Calculated properties

| Compound | Space group | Theory | Magnetic moment [μB per atom] |
|---|---|---|---|
| lead cadmium fluoride PbCdF$_6$ | No. 148 | DFT (r2SCAN) | 0.0 |
| iron beryllium hydride FeBe$_2$H$_6$ | No. 225 | DFT (r2SCAN) | 0.0 |
| Mg-Ag-Sn compound MgAg$_2$Sn | No. 51 | DFT (PBE) | 0.0 |
| Pb2MnNbO6 | P1 | r2SCAN+rVV10 | 0.0 |
| CsRuO3 | P63/mmc | hybrid DFT (HSE06) | 0.0 |
| lithium silver copper fluoride Li$_2$AgCuF$_6$ | No. 148 | hybrid DFT (HSE06) | 0.0 |
| rubidium bismuth bromide Rb$_3$Bi$_2$Br$_9$ | No. 146 | DFT (r2SCAN) | 0.0 |
| titanium iridium antimonide Ti$_6$IrSb | No. 200 | DFT (PBE) | 0.0 |
| barium copper arsenide BaCu$_6$As$_2$ | No. 123 | DFT (r2SCAN) | 0.0 |
| ScMnP | P4/nmm | DFT (r2SCAN) | 1.0 |
| thallium barium oxide Tl$_2$Ba$_2$O$_5$ | No. 62 | DFT (r2SCAN) | 0.0 |
| AlGeSe | P-3m1 | r2SCAN+rVV10 | 0.0 |